Computed values

antiperovskite Mn3GaC (Pm-3m) (spins ferromagnetic) was studied in PBEsol, where its net moment equals 0.78 μB/atom. In the lab, Mn3GaC (cubic perovskite, Pm-3m) shows a saturation moment per atom of 0.852 μB (ferromagnetic cubic phase). NiPd intermetallic (P-3m1) was studied in LDA, where its net moment equals 0.43 μB/atom. Li4CoAuIn2 intermetallic (R3m) was studied in RPBE, where its net moment equals 0.07 μB/atom. Ni2AuAg (P2/m) was studied in AM05, where its net moment equals 0.17 μB/atom. AgCuCr2O4 (silver copper chromium oxide) (C2/m) ([100], [010] shear strain component = +6.75%) was studied in PBEsol, where its net moment equals 0.75 μB/atom. α-iron was studied in r²SCAN, where its net moment equals 2.61 μB/atom. Experimentally, it has a saturation moment per atom of 2.2 μB (bcc). Within PBEsol, D03 Fe3Ga is found to have a net moment of 1.47 μB/atom. Within PBE, RbYCr2O6 (rubidium yttrium chromium oxide) (P4/mmm) (antiferromagnetic order between adjacent (100) planes) is found to have a net moment of 0.00 μB/atom. Within PBE, Ru4SiPd (P-6m2) (using the Ru4SiGe cell parameters) is found to have a net moment of 0.23 μB/atom. Within r²SCAN, EuBi3 intermetallic (P4/mmm) (ε_biax = -0.75% in the (001) plane) is found to have a net moment of 0.00 μB/atom. Within PBEsol, MnNbO4 (manganese niobium oxide) (Cmmm) (under 4 GPa pressure) is found to have a net moment of 0.64 μB/atom. chromium diselenide (Fd-3m) was studied in r2SCAN+rVV10, where its net moment equals 0.78 μB/atom. Within r²SCAN, Fe2Pt2PdNi3 (Pmm2) (-4.5% uniaxial strain along [001]) is found to have a net moment of 1.27 μB/atom. Within r²SCAN, HfTi2TaO8 (hafnium titanium tantalum oxide) (Imm2) (using the HfTi2VO8 cell parameters) is found to have a net moment of 0.08 μB/atom. Within PBE+U, Rb4Fe3HgF12 (R-3m) is found to have a net moment of 0.60 μB/atom. Within r²SCAN, SrNiGe2O6 (C2/c) is found to have a net moment of 0.00 μB/atom. KTlCr2F6 (potassium thallium chromium fluoride) (Fm-3m) was studied in r2SCAN0, where its net moment equals 0.80 μB/atom. Within r²SCAN, MoFe2B4 (molybdenum iron boride) (Immm) (-0.5% uniaxial strain parallel to [010]) is found to have a net moment of 0.29 μB/atom. Cr2Rh2O7 (Fd-3m) was studied in PBE+U, where its net moment equals 0.36 μB/atom. La2CdMoO6 (lanthanum cadmium molybdenum oxide) (R-3) (ε_biax = -2% in the (0001) plane) was studied in PBEsol, where its net moment equals 0.20 μB/atom. Within PBEsol+U, BaSrMnWO6 (F-43m) (under 8 GPa pressure) is found to have a net moment of 0.48 μB/atom. Within PBEsol, FeNiB (Ima2) (+1.2% biaxial strain in the (001) plane) is found to have a net moment of 0.70 μB/atom. Ba2MnVO6 (barium manganese vanadium oxide) (Pmm2) was studied in PBEsol, where its net moment equals 0.35 μB/atom. Within PBE, Fe3Co2Ni (P4/mmm) is found to have a net moment of 2.10 μB/atom. AuCrSe2 (gold chromium selenide) (P-3m1) was studied in PBEsol, where its net moment equals 0.77 μB/atom. Within PBE, chromium nitride (I4/mmm) (ε_biax = +2.4% in the (001) plane) is found to have a net moment of 0.00 μB/atom. VSnS3Se (P3m1) was studied in r²SCAN, where its net moment equals 0.17 μB/atom. Within PBE, TiZr2Al intermetallic (R-3m) (+1.6% [11-20] uniaxial strain, lateral dimensions fixed) is found to have a net moment of 0.00 μB/atom. WTi3O8 (C2/m) (+2.25% biaxial strain in the (010) plane, other dimensions held) was studied in LDA, where its net moment equals 0.00 μB/atom. Within PBEsol, Sr2HfRuO6 (strontium hafnium ruthenium oxide) (C2/m) (ε_biax = +1.5% in the (001) plane) is found to have a net moment of 0.20 μB/atom. CaMn2Ga2 intermetallic (I4/mmm) was studied in PBE, where its net moment equals 1.10 μB/atom. CoFe intermetallic (R-3m) (initial structure: R-3m) was studied in PBE, where its net moment equals 2.09 μB/atom. In experiments on CoFe (CuZn type, Pm-3m), the saturation moment per atom is 2.35 μB (0 K, ordered state).